Calculated properties

PET-MAD-S 1.6 (machine-learned potential) gives YScInN3 [P3m1] an elastic tensor component C44 of 88.32 GPa, a VRH Poisson's ratio of 0.246, a polycrystalline longitudinal sound velocity of 7.078 km/s, an isotropic aggregate VS of 4.107 km/s and a Debye temperature (elastic) of 579.9 K.

MACE-MPA-0 (machine-learned potential) predicts that PbSi3C2Ge2 [Cm] has a cell volume per atom of 18.1 Å3/atom.

DFT (PBE) gives HfZrTi2O8 [Pm] ((001) plane strained biaxially by +1%) a distance from O to its farthest first-shell neighbor of 2.167 angstrom and a strain perpendicular to the (001) plane of -1.171 %.

DFT (PBEsol) gives KLaZr2O6 [P4/mmm] (remark: doubtful) a directionally averaged hole effective mass (harmonic mean) of 1.594 m0.